At the PET-MAD-S 1.6 (machine-learned potential) level, a neutral indium-on-scandium antisite defect in InAg3Sc3Se8 (No. 166) (30-atom cell, from the pure elements) shows a defect formation enthalpy ΔHf of 3.31 eV. According to AM05, a neutral native selenium interstitial in Hg3Cd3SeTe5 (No. 156) (36-atom cell, from the pure elements) (remark: doubtful: it includes the strain energy of another functional's geometry) has a defect formation enthalpy ΔHf of 1.03 eV. At the r²SCAN+D3(BJ) level, a neutral missing selenium atom (site 1 of 4) in Zn4CdSe4Te (No. 8) (30-atom cell, from the pure elements) shows a defect formation enthalpy ΔHf of 3.47 eV. According to DFT-PBEsol, a neutral lanthanum-on-palladium antisite defect in ZnPdLaGe2 (No. 119) (25-atom cell, from the pure elements) has a defect formation enthalpy ΔHf of 3.22 eV. According to DFT-r2SCAN, the neutral argon interstitial in CuCsSe4 (No. 19) (48-atom cell, from the pure elements) has a defect formation enthalpy ΔHf of 1.23 eV. According to r²SCAN+SOC, a neutral Pt-on-Nb antisite in Nb3Mo3PtAl (R3) (32-atom cell, from the pure elements) (remark: doubtful: it includes the strain energy of another functional's geometry) has a defect formation enthalpy ΔHf of -0.39 eV. According to DFT-PBEsol, the neutral fluorine interstitial in KCrC4H4O10 (No. 12) (40-atom cell, from the pure elements) has a defect formation enthalpy ΔHf of -1.32 eV. According to DFT-r2SCAN, a neutral As vacancy (site 3 of 5) in InAl7P3As5 (Cm) (48-atom cell, from the pure elements) has a defect formation enthalpy ΔHf of 4.63 eV. At the DFT-PBEsol level, a neutral O vacancy (4-fold site) in Sr2CrTaO6 (I4/m) (30-atom cell, from the pure elements) (remark: not the ground state) shows a defect formation enthalpy ΔHf of 5.77 eV. According to N12, a neutral missing manganese atom (next to 4 Mn and 8 Pd) in ZnPd4Mn3 (No. 139) (32-atom cell, from the pure elements) (remark: doubtful: it includes the strain energy of another functional's geometry) has a defect formation enthalpy ΔHf of 1.46 eV. At the optPBE-vdW level, a neutral strontium-on-cesium antisite defect in SrCsF3 (No. 127) (40-atom cell, from the pure elements) (remark: doubtful: it includes the strain energy of another functional's geometry) shows a defect formation enthalpy ΔHf of 1.00 eV. At the r²SCAN+SOC level, a neutral In vacancy (site 7 of 7) in In7GaAs5Sb3 (Pm) (32-atom cell, from the pure elements) (remark: doubtful: it includes the strain energy of another functional's geometry) shows a defect formation enthalpy ΔHf of 2.94 eV.